When tetragonal beryllium cadmium zinc telluride (BeCdZn2Te4) (P-4m2, No. 115) is calculated with DFT (PBEsol) (remark: doubtful), the lattice thermal conductivity along the c axis at 300 K is 4.858 W/(m K). When tetragonal BaAl4GeSi2 (P4/mmm, No. 123) is calculated with r2SCAN meta-GGA, the density of states within about 0.2 eV of the Fermi level is 0.409 states/eV per atom. We ran PET-OMat-S (machine-learned potential) on Zn2N (Pnnm) and found that its volume is 12.7 Å³ per atom. We ran r2SCAN meta-GGA on rhombohedral tantalum vanadium molybdenum selenide (TaV2MoSe6) (R3, No. 146) (at 5 GPa) (remark: doubtful) and found that its volume is 19.8 Å³ per atom.